First-principles data

formula & system & method & remark & energy relative to the polar Pca21 phase [meV per formula unit] \\
\hline
lanthanum-doped ZrO$_2$, antipolar orthorhombic phase (Pbca), 6.25% of cation sites doped, 1.56% of oxygen sites vacant as compensation & stress-free, one quasi-random Zr30La2O63 cell & DFT-LDA & not checked against measurements & -6.1 \\